Simulation summary

formula; symmetry; system; observed; method; remark; ΔHf [eV/atom]
Sn4S7Se; R3m; -; -; DFT (PBE); doubtful: it includes the strain energy of another functional's geometry; -0.36
CuZn3O4; Cm; -; -; DFT (PBEsol); -; -1.19
In2AuCl3; P-3m1, trigonal; -; -; DFT (PBE); doubtful: it includes the strain energy of another functional's geometry; -0.46
BeAu4O6; R-3m, rhombohedral; -; -; DFT (PBEsol); doubtful: it includes the strain energy of another functional's geometry; -0.36
TaNb2C3; C2/m, monoclinic; C2/m ordering; -; DFT (PBE); -; -0.63
Fe3AlGe; Pm-3m, cubic; -; -; DFT (PBEsol); -; 0.81
L10 NiCu; -; -; -; MACE-MPA-0 (machine-learned potential); -; 0.05
Fe4Co3Ni; P4/mmm, tetragonal; -; -; DFT (PBE); -; -0.02
Na2CuClBr2; P3m1, trigonal; -; -; r²SCAN+D3(BJ); doubtful: it includes the strain energy of another functional's geometry; -1.44
Pt2Co3Ni3; P4mm, tetragonal; -; -; DFT (PBEsol); -; -0.07
InBP2; C2/m, monoclinic; -; -; SCAN; doubtful: it includes the strain energy of another functional's geometry; -0.03
Mg3CdNi2Te6; Pm, monoclinic; -; -; SevenNet-l3i5 (machine-learned potential); -; -0.47
Ni2Pd2Si3Ge; Pm, monoclinic; -; -; PET-OMat-S (machine-learned potential); -; -0.42
CsRbTiCl6; F-43m, cubic; -; -; SevenNet-0 (machine-learned potential); -; -1.92
LuYTa2O8; P2, monoclinic; -; -; MACE-MPA-0 (machine-learned potential); -; -3.45
MoReS2Se2; P-6m2, hexagonal; -; -; DFT-LDA; -; -0.59
NbAs (niobium monoarsenide); I41md, tetragonal; -; -; r2SCAN meta-GGA; -; -0.80
HgCTe2; R3m, rhombohedral; -; -; rev-vdW-DF2; -; 0.88
Fe2Co3PdNi2; Pmm2; -; -; TPSS; doubtful: it includes the strain energy of another functional's geometry; -0.01
Zn4SnSiO8; I-4, tetragonal; -; -; DFT-LDA; -; -1.97
Co4Zr2Si5; Ibam, orthorhombic; -; -; DFT (PBE); -; -0.57
Ca2TiMnO6; P4/mmm, tetragonal; -; -; DFT (PBEsol); "not the ground state; doubtful: it includes the strain energy of another functional's geometry"; -2.77
GaSbBN3; P3m1, trigonal; -; -; DFT-LDA; doubtful: it includes the strain energy of another functional's geometry; 0.31
WO3 (tungstic oxide); Pbcm, orthorhombic; -; WO3 (yellow, P21/c): formation enthalpy -840 kJ/mol (298 K); DFT (PBE); -; -2.13
ordered Al0.75Ga0.25H3; R-3m, rhombohedral; -; -; DFT (PBEsol); -; 0.04
MgHfTiO5; Amm2, orthorhombic; -; -; r2SCAN meta-GGA; doubtful: it includes the strain energy of another functional's geometry; -3.40
ordered In0.625Ga0.375S; C2, monoclinic; -; -; DFT (PBEsol); -; -0.45
GdNiIrGe2; P4/nmm; -; -; PBE+U; -; -0.67
Ga2AlN3; R3, rhombohedral; -; -; PET-OMat-S (machine-learned potential); -; -0.83
TiSiO4; Pmn21; -; -; r2SCAN meta-GGA; -; -3.08
HfSnS2Se2; -; atomically thin sheet; -; DFT (PBE); -; -0.84
Mg3B2VO8; Pmc21, orthorhombic; -; -; PBE+U; -; -2.93